Simulation summary

Task: estimate the r²SCAN result for Pd₂Au₅Ga intermetallic in Pbam, no. 55.
Answer: palladium 4d occupation number per atom 9.4, normalized first moment of the occupied Pd 4d projected density of states about EF -2.73 eV, gold 5d occupation number per atom 9.7, normalized first moment of the occupied Au 5d projected density of states about EF -4.36 eV, gallium 4s occupation number per atom 1.3 and normalized first moment of the occupied Ga 4s projected density of states about EF -6.82 eV

Q: What does r²SCAN give for Pt₁₂AgSb₃ (platinum silver antimonide) in P4/mmm, no. 123?
A: The antimony 5p occupation number per atom is 3.0 and the normalized first moment of the occupied Sb 5p projected density of states about EF is -6.02 eV.